In experiments on SiC (3C, F-43m), the electronic permittivity is 6.52. In experiments on SiC (moissanite), the refractive index is 2.65 (single crystal, synthetic gemstone). In experiments on SiC (phase not stated), the size of the birefringence is 0.043 (visible).
Task: estimate the r2SCAN shifted to the HSE06 gap result for SiC (space group P42/mnm).
Answer: static refractive index n(0) 2.47, optical dielectric constant 6.10, 589 nm refractive index 2.54, Δn(λ → ∞) 0.053, birefringence (λ = 589 nm) 0.062 and Abbe's number 30

Q: What does r2SCAN+rVV10 shifted to the HSE06 gap give for C24H20FeN10O2 (space group P-1)?
A: The static refractive index n(0) is 1.89, the optical dielectric constant is 3.56, the Δn(λ → ∞) is 0.646, the birefringence (λ = 589 nm) is 0.494, the photon energy hν at the 1 per micron onset of direct absorption is 1.91 eV and the theoretical blueshift of the absorption onset from the bandgap is 0.00 eV.

Task: estimate the r2SCAN shifted to the HSE06 gap result for monoclinic AmAl4Gd3O12 (space group #6).
Answer: static refractive index n(0) 1.93, optical dielectric constant 3.71, 589 nm refractive index 1.95, Δn(λ → ∞) 0.028, birefringence (λ = 589 nm) 0.035 and Abbe's number 50

Task: estimate the r2SCAN shifted to the HSE06 gap result for hexagonal TiTl2Ge3O9 (space group #176).
Answer: static refractive index n(0) 2.01, optical dielectric constant 4.05, 589 nm refractive index 2.07, Δn(λ → ∞) 0.032, birefringence (λ = 589 nm) 0.034 and Abbe's number 23

Task: estimate the r2SCAN shifted to the HSE06 gap result for orthorhombic AgYBaS3 (space group #63).
Answer: static refractive index n(0) 2.40, optical dielectric constant 5.75, 589 nm refractive index 2.53, Δn(λ → ∞) 0.056, birefringence (λ = 589 nm) 0.068 and photon energy hν at the 1 per micron onset of direct absorption 3.07 eV

Task: estimate the r2SCAN+rVV10 shifted to the HSE06 gap result for triclinic C5H16CdCl2O9P2 (space group #2).
Answer: static refractive index n(0) 1.60, optical dielectric constant 2.55, 589 nm refractive index 1.61, Δn(λ → ∞) 0.072, birefringence (λ = 589 nm) 0.076 and Abbe's number 62

Task: estimate the r2SCAN shifted to the HSE06 gap result for tetragonal PuRb4O5 (space group #79).
Answer: static refractive index n(0) 1.79, optical dielectric constant 3.21, 589 nm refractive index 1.83, Δn(λ → ∞) 0.094, birefringence (λ = 589 nm) 0.096 and Abbe's number 24

Task: estimate the r2SCAN shifted to the HSE06 gap result for ilmenite CdTiO3 (space group R-3).
Answer: static refractive index n(0) 2.18, optical dielectric constant 4.74, 589 nm refractive index 2.24, Δn(λ → ∞) 0.101, birefringence (λ = 589 nm) 0.108 and Abbe's number 25

Task: estimate the r2SCAN+rVV10 shifted to the HSE06 gap result for Sc2H2Br3Cl (space group P3m1).
Answer: static refractive index n(0) 2.22, optical dielectric constant 4.94, 589 nm refractive index 2.32, Δn(λ → ∞) 0.128, birefringence (λ = 589 nm) 0.167 and Abbe's number 17

Task: estimate the r2SCAN+rVV10 shifted to the HSE06 gap result for monoclinic BiPm2Cs3Se6 (space group #12).
Answer: static refractive index n(0) 2.46, optical dielectric constant 6.05, 589 nm refractive index 2.66, Δn(λ → ∞) 0.133, birefringence (λ = 589 nm) 0.194 and Abbe's number 8.9

Q: What does r2SCAN+rVV10 shifted to the HSE06 gap give for trigonal TcTlCsCl6 (space group #163)?
A: The static refractive index n(0) is 1.87, the optical dielectric constant is 3.51, the 589 nm refractive index is 1.96, the Δn(λ → ∞) is 0.080, the birefringence (λ = 589 nm) is 0.116 and the Abbe's number is 11.

Q: What does r2SCAN+rVV10 shifted to the HSE06 gap give for trigonal NpPbNaCl6 (space group #163)?
A: The static refractive index n(0) is 1.78, the optical dielectric constant is 3.16, the 589 nm refractive index is 1.81, the Δn(λ → ∞) is 0.064, the birefringence (λ = 589 nm) is 0.072 and the Abbe's number is 36.

Q: What does r2SCAN+U shifted to the HSE06 gap give for triclinic V2TaBaO8 (space group #1)?
A: The static refractive index n(0) is 2.05, the optical dielectric constant is 4.20, the 589 nm refractive index is 2.33, the Δn(λ → ∞) is 0.074, the birefringence (λ = 589 nm) is 0.254 and the photon energy hν at the 1 per micron onset of direct absorption is 2.02 eV.

Task: estimate the r2SCAN shifted to the HSE06 gap result for orthorhombic Li3Ge2Cl7 (space group #36).
Answer: static refractive index n(0) 1.93, optical dielectric constant 3.73, 589 nm refractive index 1.99, Δn(λ → ∞) 0.008, birefringence (λ = 589 nm) 0.009 and Abbe's number 21

Q: What does r2SCAN+rVV10 shifted to the HSE06 gap give for tetragonal Cs2SeCl2F4 (space group #139)?
A: The static refractive index n(0) is 1.87, the optical dielectric constant is 3.50, the 589 nm refractive index is 1.97, the Δn(λ → ∞) is 0.458, the birefringence (λ = 589 nm) is 0.649 and the photon energy hν at the 1 per micron onset of direct absorption is 3.48 eV.

Task: estimate the r2SCAN shifted to the HSE06 gap result for rhombohedral V9InS12 (space group #148).
Answer: static refractive index n(0) 3.71, optical dielectric constant 13.8, 589 nm refractive index 3.56, Δn(λ → ∞) 0.477, birefringence (λ = 589 nm) 0.495 and photon energy hν at the 1 per micron onset of direct absorption 1.06 eV

Task: estimate the r2SCAN shifted to the HSE06 gap result for orthorhombic KSbClF3 (space group #61).
Answer: static refractive index n(0) 1.69, optical dielectric constant 2.86, 589 nm refractive index 1.72, Δn(λ → ∞) 0.047, birefringence (λ = 589 nm) 0.055 and Abbe's number 30

Task: estimate the r2SCAN+U shifted to the HSE06 gap result for monoclinic Fe2Rb4O5 (space group #15).
Answer: static refractive index n(0) 1.76, optical dielectric constant 3.09, 589 nm refractive index 1.80, Δn(λ → ∞) 0.114, birefringence (λ = 589 nm) 0.137 and Abbe's number 22

Task: estimate the r2SCAN+U shifted to the HSE06 gap result for Sr2ScUO6 (space group P21/c).
Answer: static refractive index n(0) 1.98, optical dielectric constant 3.91, 589 nm refractive index 2.02, Δn(λ → ∞) 0.012, birefringence (λ = 589 nm) 0.013 and Abbe's number 37

Task: estimate the r2SCAN shifted to the HSE06 gap result for monoclinic Rb3Cs2IO6 (space group #12).
Answer: static refractive index n(0) 1.74, optical dielectric constant 3.03, 589 nm refractive index 1.77, Δn(λ → ∞) 0.027, birefringence (λ = 589 nm) 0.031 and Abbe's number 36

Task: estimate the r2SCAN shifted to the HSE06 gap result for triclinic WZn2CuO6 (space group #1).
Answer: static refractive index n(0) 2.19, optical dielectric constant 4.81, 589 nm refractive index 2.27, Δn(λ → ∞) 0.189, birefringence (λ = 589 nm) 0.222 and Abbe's number 20

Q: What does r2SCAN+U shifted to the HSE06 gap give for orthorhombic UCe2LaO8 (space group #47)?
A: The static refractive index n(0) is 2.30, the optical dielectric constant is 5.31, the 589 nm refractive index is 2.47, the Δn(λ → ∞) is 0.151, the birefringence (λ = 589 nm) is 0.165 and the photon energy hν at the 1 per micron onset of direct absorption is 2.31 eV.

Task: estimate the r2SCAN shifted to the HSE06 gap result for monoclinic Mo2YCsO8 (space group #13).
Answer: static refractive index n(0) 1.96, optical dielectric constant 3.84, 589 nm refractive index 2.00, Δn(λ → ∞) 0.027, birefringence (λ = 589 nm) 0.027 and Abbe's number 30

Task: estimate the r2SCAN+rVV10 shifted to the HSE06 gap result for Cs2TeI2Br4 (space group I4/mmm).
Answer: static refractive index n(0) 2.31, optical dielectric constant 5.35, 589 nm refractive index 2.68, Δn(λ → ∞) 0.253, birefringence (λ = 589 nm) 0.557 and photon energy hν at the 1 per micron onset of direct absorption 2.46 eV

Task: estimate the r2SCAN shifted to the HSE06 gap result for NdOsH5 (space group Cmcm).
Answer: static refractive index n(0) 2.69, optical dielectric constant 7.23, 589 nm refractive index 2.93, Δn(λ → ∞) 0.252, birefringence (λ = 589 nm) 0.509 and photon energy hν at the 1 per micron onset of direct absorption 2.55 eV

In the lab, Zn2SiO4 (willemite, R-3) shows a refractive index of 1.691 (at 589 nm). In the lab, Zn2SiO4 (β) shows a size of the birefringence of 0.009 (at 589 nm).
Task: estimate the r2SCAN shifted to the HSE06 gap result for zinc orthosilicate phase III.
Answer: static refractive index n(0) 1.68, optical dielectric constant 2.82, 589 nm refractive index 1.70, Δn(λ → ∞) 0.017, birefringence (λ = 589 nm) 0.019 and Abbe's number 53

Experimentally, MgGeO3 (phase not stated) has a refractive index of 1.759 (at 589 nm, greatest principal value).
Task: estimate the r2SCAN+rVV10 shifted to the HSE06 gap result for MgGeO3 (space group P21/m).
Answer: static refractive index n(0) 1.69, optical dielectric constant 2.87, 589 nm refractive index 1.71, Δn(λ → ∞) 0.025, birefringence (λ = 589 nm) 0.025 and Abbe's number 51

Q: What does r2SCAN+rVV10 shifted to the HSE06 gap give for monoclinic K2GeTe4 (space group #14)?
A: The static refractive index n(0) is 2.66, the optical dielectric constant is 7.07, the 589 nm refractive index is 3.34, the Δn(λ → ∞) is 0.264, the birefringence (λ = 589 nm) is 0.511 and the photon energy hν at the 1 per micron onset of direct absorption is 1.89 eV.

Task: estimate the r2SCAN+rVV10 shifted to the HSE06 gap result for TlThCl5 (space group Immm).
Answer: static refractive index n(0) 1.70, optical dielectric constant 2.89, 589 nm refractive index 1.73, Δn(λ → ∞) 0.048, birefringence (λ = 589 nm) 0.053 and Abbe's number 29

Q: What does r2SCAN shifted to the HSE06 gap give for orthorhombic Al2GeS4 (space group #66)?
A: The static refractive index n(0) is 2.69, the optical dielectric constant is 7.24, the 589 nm refractive index is 2.93, the Δn(λ → ∞) is 0.160, the birefringence (λ = 589 nm) is 0.259 and the Abbe's number is 8.3.

Q: What does r2SCAN+rVV10 shifted to the HSE06 gap give for rhombohedral CuLaPBr (space group #166)?
A: The static refractive index n(0) is 2.96, the optical dielectric constant is 8.76, the 589 nm refractive index is 3.75, the Δn(λ → ∞) is 0.064, the birefringence (λ = 589 nm) is 0.070 and the photon energy hν at the 1 per micron onset of direct absorption is 1.79 eV.

Task: estimate the r2SCAN+rVV10 shifted to the HSE06 gap result for monoclinic C4H5CdClN2O3 (space group #14).
Answer: static refractive index n(0) 1.73, optical dielectric constant 2.99, 589 nm refractive index 1.76, Δn(λ → ∞) 0.223, birefringence (λ = 589 nm) 0.244 and Abbe's number 34